Computed values

HSE06+D3(BJ) run on ordered In₁.₅Al₀.₅Te₃ (#8) finished: formation energy = -0.35 eV atom⁻¹
r2SCAN run on CaScSb (#129) finished: near-Fermi-level density of states (DOS, window half-width ≈ 0.2 eV) = 0.838 states/eV per atom, direction-averaged Drude plasma frequency = 1.790 eV, intraband plasma frequency ωp (E ∥ ab) = 1.776 eV, Drude plasma energy ħω_p along the c axis = 1.820 eV, orientation-averaged ρλ product = 33.66 10⁻¹⁶ Ω m², product of resistivity and electron mean free path in the ab plane = 31.61 10⁻¹⁶ Ω m²